Calculated properties

DFT-r2SCAN predicts that orthorhombic TiSi3C4 (space group Amm2) has a unit cell dimension a of 3.132 Å, a lattice constant b of 6.315 Å, a lattice constant c of 8.920 Å, a calculated density of 3.391 g/cc, an avg. NN distance rNN of 1.903 Å and a shortest center-to-vertex distance in the C coordination polyhedron of 1.875 Å.